formula & symmetry & theory & result \\
\hline
ordered Hg$_{0.5}$Zn$_{0.5}$Se & No. 62 & r2SCAN+rVV10 & average Bader volume of Hg 28.6 Å3; average Bader volume of Zn 15.9 Å3; average Bader volume of Se 33.6 Å3 \\
Sc$_4$BiS$_2$ & No. 63 & DFT (r2SCAN) & average Bader volume of Sc 13.5 Å3; average Bader volume of Bi 40.4 Å3; average Bader volume of S 25.8 Å3 \\
ordered Ba$_{0.5}$Sr$_{1.5}$Si & No. 26 & DFT (r2SCAN) & average Bader volume of Ba 32.4 Å3; average Bader volume of Sr 23.3 Å3; average Bader volume of Si 53.2 Å3 \\
BaLuAgTeS2 & P21/m & r2SCAN+rVV10 & average Bader volume of Ag 19.8 Å3; average Bader volume of Ba 26.2 Å3; average Bader volume of Lu 14.2 Å3; average Bader volume of Te 37.3 Å3; average Bader volume of S 29.0 Å3 \\
Sr$_2$AgGa$_4$Sn$_3$ & No. 115 & DFT (r2SCAN) & average Bader volume of Sr 21.2 Å3; average Bader volume of Ag 25.7 Å3; average Bader volume of Ga 22.6 Å3; average Bader volume of Sn 30.5 Å3 \\
CaCoGa3 & Pnma & DFT (r2SCAN) & average Bader volume of Ca 14.2 Å3; average Bader volume of Co 15.1 Å3; average Bader volume of Ga 19.6 Å3 \\
YPt5 & P6/mmm & DFT (r2SCAN) & average Bader volume of Y 15.0 Å3; average Bader volume of Pt 18.6 Å3 \\
Y$_2$MgPtO$_6$ & No. 146 & DFT (r2SCAN) & average Bader volume of Y 12.7 Å3; average Bader volume of Mg 4.5 Å3; average Bader volume of Pt 12.4 Å3; average Bader volume of O 12.8 Å3 \\
CsTl$_2$LaCl$_6$ & No. 146 & r2SCAN+rVV10 & average Bader volume of Cs 39.0 Å3; average Bader volume of Tl 33.9 Å3; average Bader volume of La 21.4 Å3; average Bader volume of Cl 36.1 Å3 \\
La$_2$Ge & No. 189 & DFT (r2SCAN) & average Bader volume of La 28.4 Å3; average Bader volume of Ge 35.6 Å3 \\
Na$_3$Sc(PO$_4$)$_2$ & No. 12 & DFT (r2SCAN) & average Bader volume of Na 8.4 Å3; average Bader volume of Sc 8.4 Å3; average Bader volume of P 2.8 Å3; average Bader volume of O 15.7 Å3 \\
Ba$_2$MnZrSe$_5$ & No. 36 & r2SCAN+rVV10 & average Bader volume of Ba 26.6 Å3; average Bader volume of Mn 14.6 Å3; average Bader volume of Zr 14.0 Å3; average Bader volume of Se 34.2 Å3 \\